We ran hybrid DFT (HSE06) on tetragonal Cs<sub>3</sub>RbTe<sub>2</sub>Cl<sub>8</sub>Br<sub>4</sub> (P-4m2, tetragonal) and found that its excess enthalpy over a mechanical mixture of I4/mmm Cs<sub>2</sub>TeCl<sub>4</sub>Br<sub>2</sub> and I4/mmm Rb<sub>2</sub>TeCl<sub>4</sub>Br<sub>2</sub> is 0.719 meV atom⁻¹.